First-principles data

According to rev-vdW-DF2, CHCHCHC(CH)CHC(a) → CCHCHC(CH)CHC(a) + H(a) on the Ru(0001) facet (remark: this method missed its lab check) has an E_TS − E_IS, with the adsorbed reactant as initial state of 0.25 eV.
At the optB88-vdW//rev-vdW-DF2 level, OBO(a) → BO(a) + O(a) on the Mo(321) facet (remark: the same calculation in rev-vdW-DF2 missed its lab check) shows an E_TS − E_IS, with the adsorbed reactant as initial state of 0.84 eV.
At the r2SCAN+rVV10//rev-vdW-DF2 level, the reaction Rh(cyclo[CCHCHCHCH])(CH2CHCHCH2)* → Rh(CH2CHCHCH2)* + cyclo[CCHCHCHCH]* on Rh(111) (remark: the same calculation in rev-vdW-DF2 missed its lab check; the slab's lower magnetic state isn't used; the top lies below the separated reactants or products) shows an E_TS − E_IS, with the adsorbed reactant as initial state of 0.97 eV.